Computed values

- tantalum(V) oxide (space group Pmmn), +0.75% uniaxial strain parallel to [010]: PBE maximum first-shell Ta–neighbour separation r_max 2.240 Å, average strain perpendicular to the loading direction -0.250 %
- TaNbP2 (space group Cm), +1.6% biaxial strain in the (010) plane: PBEsol maximum first-shell Ta–neighbour separation r_max 2.544 Å, out-of-plane strain normal to (010) -1.318 %
- Ta₂NbSi₆ (tantalum niobium silicide) (space group C222): PBE maximum first-shell Ta–neighbour separation r_max 2.840 Å
- TaW₂MoS₈ (tantalum tungsten molybdenum sulfide) (space group Pmm2): r2SCAN+D3(BJ) maximum first-shell Ta–neighbour separation r_max 2.450 Å